| formula | system | functional | remark | cleavage energy within the MoSi2, with the interfacial MoSi2 layer remaining attached [J/m2] |
|---|---|---|---|---|
| coincidence interface of tetragonal MoSi2(110) with Ru(0001) | 7:19 coincidence cell, rotation angle 4.2°, Ru strained by 1.6% and 1.3% | GGA-PBEsol | not checked against measurements; an idealized interface | 4.09 |